{"formula": "gaseous Sn(dmamp)2", "case": "name: bis(1-dimethylamino-2-methyl-2-propoxo)tin", "xc": "G0W0@ωB97X-D3(BJ)//ωB97X-D3(BJ)", "binding energy of occupied level 1 (counted from the highest, with levels of like energy grouped) [eV]": 7.3}
{"formula": "ScF3 (100) facet at its site of sixfold coordination", "case": "reaction Sc(NMe2)3* → Sc vacancy + Sc(NMe2)3(g) at a top Sc atom (originally bonded to 6 F), A = 1.62 nm² per surface cell", "xc": "r2SCAN+rVV10", "remark": "not checked against measurements; a state may be metastable; includes a rearrangement of the surface; the vacancy's form may be peculiar to r2SCAN+rVV10", "desorption energy of the etch product [eV]": 4.10}
{"formula": "Ge(100)-(2×1), with one H on each dimer atom", "case": "reaction Ge-H* + SiH2Cl2 → Ge-Cl* + SiH3Cl (ligand's swap with surface hydrogen), 1.28 nm² cell", "xc": "HSE06-D3(BJ)//r2SCAN+rVV10", "remark": "not checked against measurements", "adsorption energy before reaction (negative if bound) [eV]": -0.44, "reaction energy (from the separated reactants to the separated products) [eV]": 0.11, "reaction energy (from the separated reactants to the adsorbed products, before desorption) [eV]": -0.27, "desorption energy of the gaseous product [eV]": 0.38}
{"formula": "polar orthorhombic (Pca21) ZrO2 with N on 3.12% of the anion sites and compensating vacancies on 1.56% of the O sites", "case": "clamped to the polar phase's (001) plane at +2% biaxial strain, in its own lowest orientation, Zr32O61N2 cell", "xc": "HSE06 on r2SCAN+rVV10 geometries", "remark": "not checked against measurements", "energy relative to the polar Pca21 film [meV per formula unit]": -16.0}
{"formula": "breakup of the adsorbed Ir(hfac)(CO) complex into surface-bound Ir(CO) and hfac fragments on the iridium (100) surface", "case": "hfac: hexafluoroacetylacetonate", "xc": "r2SCAN+rVV10//rev-vdW-DF2", "remark": "the same calculation in rev-vdW-DF2 missed its lab check; a bond is so stretched that an adsorbate may be little more than its pieces; the barrier may be too low, as DFT didn't follow the whole path", "activation barrier from the adsorbed reactant [eV]": 0.71}
{"formula": "AlAs", "sg": "F-43m", "case": "under a constant hydrostatic pressure of 8 GPa, in tension along [100], other stresses relaxed, stress and strain counted from the hydrostatic state", "xc": "r2SCAN", "remark": "not checked against measurements; in r2SCAN an instability sets in before the peak", "ideal tensile strength (first peak of the true stress) [GPa]": 31.6, "engineering tensile strain at the peak stress [%]": 30}
{"formula": "the second intermediate in the aqueous cleavage of the Ge-O bond of Ge(OH)F2-OSiH3 (a cluster model of SiGe's oxide) by H3PO4", "case": "3 further explicit waters, etchant at 1 mol/L, associative path; at this point: adduct", "xc": "ωB97M-V/SMD//B3LYP-D4", "Ge-O Wiberg bond order (bond to the leaving group)": 0.55, "intrinsic atomic orbital charge on the central Ge [e]": 1.78, "intrinsic atomic orbital charge on the leaving O [e]": -0.96}
{"formula": "rock salt MgO", "case": "N–N defect pair (N_O–N_O), charge +1, spin 1/2, about D2h symmetry, nucleus: O with 6 Mg at 2.06 to 2.15 Å, 3.35 Å from the atom with the most spin, mean of 8 alike", "xc": "HSE06", "remark": "this charge is never the stable one", "isotropic ¹⁷O hyperfine coupling a [MHz]": -0.68, "axial ¹⁷O hyperfine coupling b (A∥ = a + 2b) [MHz]": -0.56, "quadrupole coupling eQVzz/h of ¹⁷O [MHz]": -0.69, "field-gradient asymmetry η": 0.58, "net spin on the atom (in its Voronoi cell) [electrons]": 0.002, "net p spin on the atom (in its PAW sphere) [electrons]": 0.002}
{"formula": "monoclinic HfO2", "case": "W–vacancy defect pair (W_Hf–V_O), charge +1, spin 1/2, on the O site with 4 Hf at a mean 2.20 Å, about C1 symmetry, nucleus: Hf with 7 O at 2.03 to 2.26 Å, 3.55 Å from the atom with the most spin", "xc": "HSE06", "remark": "hardly checked against measurements for such a metal; the isotropic part lacks core polarization", "isotropic ¹⁷⁷Hf hyperfine coupling a [MHz]": 8.63, "axial ¹⁷⁷Hf hyperfine coupling b (A∥ = a + 2b) [MHz]": 0.53}
{"formula": "Mo", "sg": "Im-3m, cubic", "case": "S randomly substituted for Mo, concentration of 3.0 per 100 host sites, no thermal vibrations, isotropic average", "xc": "LDA + Kubo-Greenwood on PBEsol geometries", "residual resistivity [μΩ cm]": 26.6, "residual resistivity per defect concentration [μΩ cm per % of sites]": 8.9}
{"formula": "hafnon (HfSiO4)", "case": "La–P defect pair (La_Hf–P_Si), charge -2, C1 symmetry, atom: the defect's P, with 3 O and 1 Si as neighbours", "xc": "RPBE at r2SCAN's lattice", "single-atom (Einstein) wavenumber (stiffest axis, with all other atoms held) [cm-1]": 725}
{"formula": "bare W(110) slab", "case": "surface W atom (bonded to H and 10 W, and to 2 C of the adsorbate; 0.1 Å above the adsorbate-free surface's top heavy atom; one of 2 alike) beside the adsorbed product of the step ZnEt* → Zn* + Et* (earlier: ZnEt2 dissociates at its bond to Et), adsorbate coverage of 0.88 per nm²", "xc": "PBEsol ΔSCF on r2SCAN+rVV10 geometries", "remark": "its lab check passed, but had no case like this; the product may have lower forms", "core-level W 4f7/2 binding energy (from the Fermi level, calibrated to one measured line) [eV]": 31.36, "core-level W 4f7/2 binding-energy shift (relative to the substrate's own line) [eV]": -0.03}
{"formula": "4H-SiC", "case": "Mg–Mg defect pair (Mg_Si–Mg_Si), 4H polytype, charge -1, spin 3/2, on the hexagonal site of Si and the quasi-cubic site of Si, about C1 symmetry, nucleus: Mg with 4 C at 2.05 to 2.17 Å, part of the defect, 2.07 Å from the atom with the most spin", "xc": "r2SCAN on HSE06 geometries", "remark": "the sign means little, as η is near 1", "quadrupole coupling eQVzz/h of ²⁵Mg [MHz]": 11.8}
{"formula": "surface reaction cyclo[C(CH2CH3)(SiI2)CHCHCHCH](ads) → EtCp(ads) + SiI2(ads) on CoSi2(110) with mixed Co/Si termination", "xc": "harmonic transition-state theory on rev-vdW-DF2", "remark": "this method missed its lab check on barriers", "log10 of the forward rate constant in s⁻¹ (200 °C)": 6.5, "log10 of the forward rate constant in s⁻¹ (300 °C)": 8.0, "log10 of the forward rate constant in s⁻¹ (400 °C)": 9.0}
{"formula": "ordered Hf0.5Zr0.5O2", "sg": "Pc, monoclinic", "case": "Al–N defect pair (Al_Zr–N_O), polar orthorhombic phase, Hf and Zr in alternate (001) planes, charge +1, spin 1/2, on the O site with 1 Hf and 2 Zr at a mean 2.11 Å, about C1 symmetry, nucleus: Al with 4 O at 1.81 to 2.01 Å and 1 N at 1.93 Å, part of the defect, 1.93 Å from the atom with the most spin", "xc": "DD-PBE0 on HSE06 geometries", "remark": "the isotropic part lacks core polarization", "isotropic ²⁷Al hyperfine coupling a [MHz]": -32.4, "axial ²⁷Al hyperfine coupling b (A∥ = a + 2b) [MHz]": 0.72}
{"formula": "NbN", "sg": "P-6m2, hexagonal", "case": "vacancy-assisted Re migration, substitutional on the Nb site, paired with V_Nb", "xc": "r2SCAN", "remark": "not checked against measurements", "solute-vacancy binding energy (positive if they attract) [eV]": 0.16}
{"formula": "amorphous GaZnO_x (Ga/Zn = 1/2)", "case": "24 Ga atoms, undefected host, quenched structure no. 4", "xc": "LAK on r2SCAN geometries", "remark": "such values missed their lab check; a learned potential made the glass", "mean size of the quadrupole coupling C_Q of ⁷¹Ga (over all) [MHz]": 14.5, "mean size of the quadrupole coupling C_Q of ⁷¹Ga (over the 19 bonded to 4 O) [MHz]": 14.9, "mean size of the quadrupole coupling C_Q of ⁷¹Ga (over the 5 bonded to 5 O) [MHz]": 12.9}
{"formula": "Co_2 cluster on α-cristobalite SiO2(101) functionalized with Cl at 4.9 per nm²", "case": "lowest-energy structure found, unreacted with the surface", "xc": "HSE06+D3(BJ)//r2SCAN+rVV10", "remark": "the same calculation in r2SCAN+rVV10 missed its lab check; an atom lies within the surface; includes the cost of raising sunken adatoms to the surface; rests on an intact structure that is metastable against reacting with the surface; the flat form may be barely stable, or a saddle", "binding energy per atom against isolated adatoms (positive if bound) [eV]": 0.91, "energy to detach one atom as an isolated adatom [eV]": 1.82}
{"formula": "ordered Mg0.75Cd0.25Te", "sg": "P-43m, cubic", "case": "Ir dopant on a Mg site (Ir_Mg), chemically ordered alloy", "xc": "r2SCAN+rVV10 with HSE06 band edges", "remark": "spin-orbit coupling matters here, and is left out; less sure for a partly filled d or f shell; the host's gap may be too narrow", "transition level above valence band (+2/+1) [eV]": 0.36, "transition level below conduction band (+2/+1) [eV]": 2.39, "transition level above valence band (+1/0) [eV]": 0.87, "transition level below conduction band (+1/0) [eV]": 1.88, "transition level above valence band (0/-1) [eV]": 2.08, "transition level below conduction band (0/-1) [eV]": 0.67}
{"formula": "*CH2OH → *HCHO + *H on the Si/Ti-terminated Ti5Si3(0001) facet", "xc": "optB88-vdW//rev-vdW-DF2", "remark": "not checked against measurements; the program warned about an electronic state", "reaction energy (each species adsorbed separately) [eV]": -1.91}
{"formula": "W substituting for Si at the (103)[010] symmetric tilt grain boundary in C11b WSi2", "case": "one antisite atom per 1.00 nm²", "xc": "PBEsol", "remark": "not checked against measurements", "segregation energy from a substitutional site in bulk WSi2 (negative if bound) (most stable site) [eV]": -1.77}
{"formula": "Si3≡C• center with its central C replaced by As near the polar-face 4H-SiC/SiO2 interface", "case": "d = 1.0 Å into 4H-SiC, interface 2: SiO2/C-face 4H-SiC(000-1)", "xc": "HSE06", "remark": "one site in one model", "net spin moment (charge state +1) [μB]": 1, "length of the As atom's shortest bond, to Si (charge state +1) [Å]": 2.284, "intrinsic atomic orbital (IAO) charge of the As atom (charge state +1) [e]": -0.12, "largest Hirshfeld spin of one atom, on As (charge state +1) [μB]": 0.19}
{"formula": "IrSi", "sg": "Pnma", "case": "interstitial S, under 1 bar of S2, if no compound forms", "xc": "RPBE on rescaled r2SCAN geometries", "remark": "not checked against measurements", "log10 of the solubility in S atoms per host atom (100 °C)": -39.0, "log10 of the solubility in S atoms per host atom (400 °C)": -24.2, "log10 of the solubility in S atoms per host atom (800 °C)": -17.2}
{"formula": "tin-doped InAlP2 (P-4m2) with [Sn_In] = 1.4×10²¹ cm⁻³ (12.5% of that sublattice)", "case": "non-SOC calculation, ordered alloy host at its undoped r2SCAN lattice constants, periodic neutral impurity array", "xc": "HSE06 on r2SCAN geometries", "remark": "this method missed its lab check", "optical effective mass (undoped host with as many electrons in rigid bands) [m_e]": 0.438, "unscreened plasma energy (undoped host with as many electrons in rigid bands) [eV]": 2.07}